Simulation summary

With r2SCAN+rVV10, we obtain for a surface Ir atom (bonded to 9 Ir, and to Mo of the adsorbate; 0.1 Å above the adsorbate-free surface's top heavy atom) beside the adsorbed product of the step MoCl5 → MoCl4* + Cl* on bare Ir(111) (coverage 0.98 per nm²) (remark: the product may have lower forms) a d$_{min}$(Ir–Ir) of 2.67 Å, a maximum Ir–Ir bond length of 2.84 Å and a substrate–adsorbate bond distance d(Ir–Mo) of 2.31 Å.